{"compound": "Ce-doped rutile GeO2 (P42/mnm) with 6.25% of the Ge sites substituted (2.2×10²¹ cm⁻³)", "system": "periodic array of neutral dopants, at the undoped r2SCAN lattice, site symmetry mmm", "method": "r²SCAN", "remark": "not checked against measurements; another form is close in energy, and other methods may prefer it", "(c − c₀)/c₀ expected on cell optimisation [%]": 1.627, "linear strain transverse to c on releasing the cell constraint [%]": 1.288, "(Δa/a)/N_dopant [Å³]": 6.26, "calculated band gap change due to dopant-induced lattice strain alone [eV]": -0.592}